Simulation summary

With HSE06, we obtain for ZnSnBi2 (#122) (remark: without LO-TO splitting) a top optical phonon of 169 cm⁻¹.

With r2SCAN, we obtain for PtLi2Cu4 (#139) (in the PtAu2Cu4 lattice) a density of states within about 0.2 eV of the Fermi level of 0.307 states/eV per atom.

Calculations on Al2ZrO5 (#63) with r2SCAN+D3(BJ) yield a volume of 11.1 Å³ per atom.

With r2SCAN+rVV10, we obtain for Sn4SiGe5 (#44) an energy of formation of 0.07 eV per atom.

Calculations on TiTaAl (#194) with MS2 yield a volume of 16.4 Å³ per atom.

With LDA, we obtain for Sb2O2Se (I4/mmm) (remark: doubtful: the gap is so narrow that the bands may be crossed or inverted) a theoretical band gap of 0.04 eV.

Calculations on Zn2Si2P3Sb (#5) with PBEsol (remark: doubtful) yield a static permittivity of 14.2.

With r2SCAN+D3(BJ), we obtain for layered perovskite Rb2MgF4 (uniaxially strained by +3% along [100]) an energy relative to the unstrained cell of 2.982 meV/atom and a uniaxial stress, positive in tension of 2.182 GPa.